## reaction Co(tmeda)Cl* → CoCl* + tmeda* on Al/Co-terminated CoAl(110), tmeda: tetramethylethylenediamine
harmonic transition-state theory on rev-vdW-DF2 results
remark: this method missed its lab check on barriers; only an estimate, as no saddle converged
base-10 logarithm of the forward reaction rate constant in s⁻¹ at 200 °C: 7.1
base-10 logarithm of the forward reaction rate constant in s⁻¹ at 300 °C: 8.1
base-10 logarithm of the forward reaction rate constant in s⁻¹ at 400 °C: 8.8

## Be + O system (two neutral atoms in free space), lowest electronic state found, head-on collision, by centre-of-mass energy
scalar-relativistic ωB97M-V results
remark: not checked against measurements
apsis of the collision at 1 eV: 0.989 Å
apsis of the collision at 3 eV: 0.952 Å
apsis of the collision at 10 eV: 0.863 Å
apsis of the collision at 30 eV: 0.726 Å
apsis of the collision at 100 eV: 0.500 Å
apsis of the collision at 300 eV: 0.317 Å

## O2 on the unpassivated, Ti-terminated (111) surface of TiN, coverage 1.08 per nm², reacted: split into 2 × O (on Ti), 1 O-O bond opened
vdW-DF2 results
min. d(O–Ti), adsorbate O to surface Ti: 1.99 Å

## Zr2SbP (P63/mmc), r2SCAN structure
r2SCAN + SOC + Boltzmann transport with a constant mean free path results
remark: the same calculation in r2SCAN missed its lab check
apparent charge-carrier density from the modulus of the mean Hall constant at 295 K: 0.444 ×10²² cm⁻³
Hall mobility per nm of mean free path at 295 K: 3.50 cm²/(V s)

## bare W(110), reaction MoO2Cl2 → MoO2Cl* + Cl* at a full inhibitor layer of (dimethylamino)trimethylsilane (bound by SiMe3(NMe2) → SiC5H14N* + ½ H2; 2.0 per nm²), 1.48 nm² cell
r2SCAN+rVV10 results
net Bader charge of the reacting Mo atom at the TS: 1.04 e
net Bader charge of the reacting Cl atom at the TS: -0.65 e

## the aqueous oxidation of the Si-H bond of Si(OH)3-H by peracetic acid, 3 further explicit waters, etchant at 1 mol/L, an alternative to the lowest path found, multistep oxidation
r2SCAN-D4/SMD//B3LYP-D4 results
remark: this method missed its lab check
Gibbs free energy barrier at 25 °C (largest rise from the reactants or any preceding minimum): 54.3 kJ/mol

## PtZr (Cmcm), r2SCAN structure, axes a < c < b
DFT-r2SCAN results
remark: the lattice has imaginary phonons at 295 K in one or more functionals
mean Fermi velocity vF: 5.75 ×10⁵ m/s

## alpha-tungsten disilicide, r2SCAN structure
DFT-HSE06 results
Sharvin conductance per unit area through the (001) plane: 0.119 ×10¹⁵ S/m²
Sharvin conductance per unit area through the (100) plane: 0.120 ×10¹⁵ S/m²
Sharvin conductance per unit area through the (110) plane: 0.124 ×10¹⁵ S/m²
Sharvin conductance per unit area through the (101) plane: 0.134 ×10¹⁵ S/m²
Sharvin conductance per unit area through the (111) plane: 0.129 ×10¹⁵ S/m²